DFT results

We ran r2SCAN on GaFrS$_{2}$ (No. 15) and found that its hole effective mass m$_{h}$* harmonically averaged over directions is 2.411 mₑ.
We ran PBEsol on V$_{2}$CaO$_{6}$ (No. 15) and found that its min. optical phonon freq. at Γ (imag. as negative) is 38.64 cm-1.